Computed values

With a tunnelling model on r2SCAN (VASP, unrelaxed, k points: 3), we obtain for the As-on-Si defect in atomic layer 4 (site 1, next to 4 Si atoms) of the Si/amorphous Ti₀.₅₀Si₀.₅₀ junction, wide sample 5 a log₁₀ of contact resistivity ρ_c in Ω-cm² of -9.42.
Calculations on the B_Si defect coordinated to 2 Ge and 2 Si at site 1 in plane 4 of Si₀.₅Ge₀.₅/a-Ti₀.₅₀(Si,Ge)0.50 junction sample 14 with a tunnelling model on r2SCAN (VASP, unrelaxed) yield a log₁₀ of contact resistivity ρ_c in Ω-cm² of -9.40.
With a tunnelling model on r2SCAN (VASP, relaxed), we obtain for the Sb_Si defect coordinated to 3 Ge and 1 Si at site 1 in plane 3 of Si₀.₅Ge₀.₅/a-Ti₀.₃₃(Si,Ge)0.67 junction sample 4 a log₁₀ of contact resistivity ρ_c in Ω-cm² of -9.29.
With a tunnelling model on r2SCAN (VASP, relaxed), we obtain for sample 4 of silicon contacted by amorphous Ni₀.₅₀Si₀.₅₀ with the Si atom at site 2 of plane 1 (adjacent to 2 Ni and 3 Si) replaced by Sb a log₁₀ of contact resistivity ρ_c in Ω-cm² of -9.08.
Calculations on the sulfur dopant replacing silicon at site 1 of atomic plane 2 (coordinated by 4 Si) at the interface between silicon and amorphous Ti₀.₅₀Si₀.₅₀, sample 14 with a tunnelling model on HSE06+SOC yield a log₁₀ of contact resistivity ρ_c in Ω-cm² of -9.12.
With a tunnelling model on r2SCAN (VASP, relaxed, force limit: 0.01, spin orbit: False), we obtain for In for Si in plane 2 (site 4, with 4 Si as neighbours) at a contact of amorphous Ti0.33Si0.67 on Si, sample 3 a log₁₀ of contact resistivity ρ_c in Ω-cm² of -9.27.
Calculations on the boron dopant replacing silicon at site 3 of atomic plane 4 (coordinated by 4 Si) at the interface between silicon and amorphous Ti₀.₅₀Si₀.₅₀, sample 6 with a tunnelling model on HSE06+SOC yield a log₁₀ of contact resistivity ρ_c in Ω-cm² of -9.21.
With a tunnelling model on r2SCAN (VASP, relaxed), we obtain for P for Ge in the film (site 6, with 7 Ti, 1 Ge and 1 Si as neighbours) at a contact of amorphous Ti0.50(Si,Ge)0.50 on Si0.5Ge0.5, sample 4 a log₁₀ of contact resistivity ρ_c in Ω-cm² of -8.93.